## Cd₂S₂O₄ (I-42d, #122)
r2SCAN, averaged at 300 K results
mean hole mass: 5.29 mₑ

## Nb₃LuH₈ (Pm-3m, #221)
PBE results
net moment: 0.00 μB/atom

## Ba₃N₄ (C2, #5)
r2SCAN results
largest atomic moment: 0.02 μB
magnetisation: 0.02 T
size of the spin polarisation at Fermi level: 0.0 %

## Al₂CuSrSi (I4mm, #107)
r2SCAN results
energy of formation: -0.41 eV/atom

## ScOI (Pmmn, #59)
vdW-DF-cx results
density: 4.58 g/cm³

## MoSi (P4/nmm, #129)
PBEsol results
volume: 13.8 Å³/atom

## Be₂BaSiP (I4mm, #107), wavelength: 800, thickness: 10
PBEsol, for the best-conducting or the mean polarisation results
remark: above a zero of ε1 at 1.69 eV that is too damped to count
energy of the lowest plasmon for the best-conducting or the mean polarisation: 12.00 eV

## AlNbO3 (P-6m2), temperature: 300, grain: 20
r2SCAN results
lattice thermal conductivity in its best direction at 300 K by the Boltzmann equation in r2SCAN: 50.13 W/(m K)
lattice thermal conductivity in its worst direction at 300 K by the Boltzmann equation in r2SCAN: 27.82 W/(m K)
ratio of the best direction's lattice thermal conductivity to the worst's at 300 K by the Boltzmann equation in r2SCAN: 1.80
mean lattice thermal conductivity with one isotope of each element at 300 K by the Boltzmann equation in r2SCAN: 42.74 W/(m K)
mean width of the phonons, as a share of their frequency, at 300 K by the Boltzmann equation in r2SCAN: 1.3 %
share of the lattice thermal conductivity that is tunnelling between modes at 300 K by the Boltzmann equation in r2SCAN: 0.0 %

## SnCaP₂S₆ (Pc, #7)
r2SCAN+rVV10 results
net moment: 0.00 μB/atom

## BaPaP2 (Fd-3m)
r2SCAN results
volume: 27.9 Å³/atom

## HgBi₄Se₇ (C2/m, #12)
r2SCAN+rVV10 results
lowest optical vibration at Γ: -5 cm⁻¹
highest vibration at Γ, with the longitudinal shift: 219 cm⁻¹

## NiPtP4 (P21/c)
r2SCAN+rVV10 results
theoretical band gap: 0.10 eV

## CaNbO3(OH) (Pca21)
r2SCAN results
energy of formation: -2.74 eV/atom

## TlNiPa (F-43m, #216)
r2SCAN results
energy of formation: -0.15 eV/atom

## SnLi₂Ge (I4/mmm, #139)
phonons alone in r2SCAN, at 300 K results
mean free path of electrons at 300 K in r2SCAN: 9.4 nm

## Nb₂CaSr₃O₉ (P-3c1, #165)
DD-r2SCANH with spin-orbit coupling results
theoretical band gap: 5.61 eV

## Mo₃BaS₃ (P6₃/m, #176)
r2SCAN+rVV10 results
energy of formation: -1.09 eV/atom

## TeSeO₄ (P2₁, #4)
r2SCAN+rVV10 results
energy of formation: -0.92 eV/atom

## AlAuTe₂ (I-42d, #122)
r2SCAN+D4 results
volume: 29.6 Å³/atom

## TlAsS₄ (Pnc2, #30)
rev-vdW-DF2 results
energy of formation: -0.09 eV/atom

## RaGe₂Br₆ (Cmmm, #65)
r2SCAN+rVV10 with independent particles and r2SCAN+rVV10's gap results
electronic permittivity by independent particles: 7.62
spread of the onset of absorption between polarisations: 0.19 eV

## ThTeO₅ (C2/c, #15)
G0W0@r2SCAN results
theoretical excess of the least direct gap over the band gap by G0W0, before the exciton: 0.26 eV

## Tc₄LaSrSi₄ (P4/mmm, #123)
r2SCAN results
volume: 18.6 Å³/atom

## Ca₂Br₃F (Pnma, #62)
vdW-DF3-opt2 results
bulk modulus: 19 GPa